Simulation summary

compound, symmetry, theory, result
Pd₄FeTi, "Cmmm, no. 65", r²SCAN, elastic stiffness C44 79.8 GPa; elastic stiffness C55 89.7 GPa; elastic stiffness C66 85.0 GPa
Ca₂Ge₃O₈, "C2/m, no. 12", r²SCAN, elastic stiffness C44 81.1 GPa; elastic stiffness C55 85.7 GPa; elastic stiffness C66 31.8 GPa; elastic stiffness C15 4.2 GPa; elastic stiffness C25 -0.6 GPa; elastic stiffness C35 -29.7 GPa
Y2ZrN3, I4/mmm, r²SCAN, elastic stiffness C11 379 GPa; elastic stiffness C12 112 GPa; elastic stiffness C13 89.8 GPa; elastic stiffness C33 402 GPa; elastic stiffness C44 139 GPa; elastic stiffness C66 154 GPa
C₄H₆N₂O₆, "P1̄, no. 2", r2SCAN+rVV10, elastic stiffness C45 -0.1 GPa; elastic stiffness C46 1.7 GPa; elastic stiffness C56 -5.0 GPa